Computed values

Compound; System; Theory; Remark; Result
an N vacancy near the interface of Si3N4 on the polar faces of GaN; 5.3 Å into the amorphous Si3N4 from interface 2, the N face, (000-1), of GaN against Si3N4, at a site bonded to 3 Si; HSE06; "one site in one model; a metastable level; includes a wider rearrangement of the stack; the defect moves or rebonds away from this site; this method missed its lab check; includes rebonding"; "vertical trap level above E_V of GaN, charge state +1 → +2 0.29 eV; reorganisation energy released in charge state +2 after vertical charge transition from +1 0.85 eV; ΔQ = (Σ m_i ΔR_i²)^½ between charge states +2 and +1 10.7 amu^½ Å"
an N vacancy near the interface of SiO2 on the polar faces of GaN; 1.3 Å into the GaN from interface 1, the Ga face, (0001), of GaN against SiO2, at a site bonded to 4 Ga; HSE06; "one site in one model; a metastable level; the defect moves or rebonds away from this site; includes a wider rearrangement of the stack; not converged with the cell's size; this method missed its lab check; includes rebonding"; "vertical trap level above E_V of GaN, charge state +2 → +1 3.38 eV; reorganisation energy released in charge state +1 after vertical charge transition from +2 1.84 eV; ΔQ = (Σ m_i ΔR_i²)^½ between charge states +2 and +1 16.5 amu^½ Å"
N vacancy near the pseudomorphic Al0.25Ga0.75N/GaN(0001) interface; GaN side of interface 2, the N-face (000-1) of GaN facing Al0.25Ga0.75N, 6.2 Å in, 4 Ga neighbours; HSE06; "one site in one model; a metastable level; this method missed its lab check"; "vertical trap level above E_V of GaN, charge state +2 → +1 1.35 eV; reorganisation energy released in charge state +1 after vertical charge transition from +2 0.94 eV; vertical trap level above E_V of GaN, charge state +1 → +2 -0.37 eV; reorganisation energy released in charge state +2 after vertical charge transition from +1 0.78 eV; ΔQ = (Σ m_i ΔR_i²)^½ between charge states +2 and +1 3.7 amu^½ Å"
H_i near the Al2O3/GaN(0001) interface; a-Al2O3 on N-face GaN(000-1), interface 2, 4.6 Å into the a-Al2O3, 1 O neighbours for q = +1, 1 Al for q = -1; HSE06; "one site in one model; a metastable level; this method missed its lab check; includes rebonding"; "vertical trap level above E_V of GaN, charge state 0 → -1 3.26 eV; reorganisation energy released in charge state -1 after vertical charge transition from 0 2.13 eV; ΔQ = (Σ m_i ΔR_i²)^½ between charge states 0 and -1 4.0 amu^½ Å"